crystal, symmetry, method, remark, energy of mixing from K2NaLiTe2 and Rb2NaLiTe2 in the P-4m2 structure [meV/atom]
orthorhombic RbKNaLiTe2, Pmm2, SCAN, doubtful: it includes the strain energy of another functional's geometry, 3.514
orthorhombic Rb3KNa2Li2Te4, Fmm2, WC, doubtful: it includes the strain energy of another functional's geometry, 1.613